Calculated properties

| Formula | Symmetry | System | Method | κ_lat [W/(m·K)] | κL (isotopically pure) [W/(m·K)] | Lattice thermal conductivity at a crystallite size of 100 nm [W/(m·K)] | Phonon thermal diffusivity [mm²/s] | ρc_v [MJ/(m³ K)] | Heat-capacity-weighted anharmonic linewidth-to-frequency ratio in percent |
|---|---|---|---|---|---|---|---|---|---|
| CsCeTe4 | P4/nbm | at 300 K | r2SCAN+rVV10 | 0.96 | 0.96 | 0.72 | 0.90 | 1.06 | 3.0 |